compound & symmetry & system & theory & lattice constant c [Å] & mass density [g cm⁻³] & avg. NN distance rNN [Å] & shortest Si–neighbor distance in the first coordination shell [Å] & longest center-to-vertex distance in the Si coordination polyhedron [Å] & strain averaged over the two transverse directions [%] \\
\hline
hexagonal Bi2O9Si3 & P6_3/m & -2.4% [1-100] uniaxial strain & DFT (r2SCAN) & 9.619 & 5.641 & 1.694 & 1.611 & 1.651 & 0.604 \\